1. PaSb2 in P4/nmm: r2SCAN+rVV10 partial DOS of Pa 6d states at E_F per eV and Pa atom 0.27, partial DOS of Pa 5f states at E_F per eV and Pa atom 1.73, partial DOS of Sb 5s states at E_F per eV and Sb atom 0.011, partial DOS of Sb 5p states at E_F per eV and Sb atom 0.14
2. CsBaRhH6 in F-43m: DFT-r2SCAN average volume per atom 16 Å³ per atom
3. BaFeSi4O10 in P21212: r2SCAN+U single-crystal elastic constant C11 105 GPa, single-crystal elastic constant C12 22.7 GPa, single-crystal elastic constant C13 26.2 GPa, single-crystal elastic constant C22 161 GPa, single-crystal elastic constant C23 42.4 GPa, single-crystal elastic constant C33 82.0 GPa
4. BaAg4Sb2 in P42/mnm: DFT-r2SCAN free-carrier plasma frequency 2.77 eV, √⟨v_F²⟩ 5.73 ×10⁵ m/s, bulk resistivity × electron mean free path 38.7 ×10⁻¹⁶ Ω m², minimum plasma frequency 2.33 eV, Drude plasma energy (maximum over directions) 3.48 eV, electrical resistivity times electron mean free path (ρ·λ) for transport along the best axis 25.4 ×10⁻¹⁶ Ω m²
5. TiCoSi in P-62m: DFT-r2SCAN minimum cobalt–silicon bond distance d_min 2.34 angstrom, minimum titanium–cobalt bond distance d_min 2.52 angstrom
6. BaAg2SnF8 in P2/m: DFT-r2SCAN effective mass of electrons 0.56 m_e
7. Pu(OH)2Br in P21/m: r2SCAN+U heat of formation -2.1 eV atom⁻¹
8. Y4Mg5 in I4/mmm: DFT-r2SCAN 4d orbital population per Y atom (occupied states) 2.4, normalized first moment of the occupied Y 4d projected density of states about E_F -1.00 eV
9. CaSc2TiO6 in R3: DFT-r2SCAN energy separation between the two highest valence bands 0.09 eV
10. Cs2Ba2US6 in C2/m: r2SCAN+rVV10 mean Bader basin volume V_Bader of Cs 39.5 Å³, mean Bader basin volume V_Bader of Ba 28.0 Å³, mean Bader basin volume V_Bader of U 17.5 Å³, mean Bader basin volume V_Bader of S 35.6 Å³
11. Mg3Au2In in Pmc21: DFT-r2SCAN imaginary part of the dielectric constant due to interband transitions at 0.5 eV 128, imaginary part of the dielectric constant due to interband transitions at 0.75 eV 78, imaginary part of the dielectric constant due to interband transitions at 1 eV 61, imaginary part of the dielectric constant due to interband transitions at 1.25 eV 38, imaginary part of the dielectric constant due to interband transitions at 1.5 eV 28, imaginary part of the dielectric constant due to interband transitions at 2 eV 14
12. ordered Na0.5Li0.5AgCl2 in Pmn21: r2SCAN+rVV10 heat of formation -1.4 eV atom⁻¹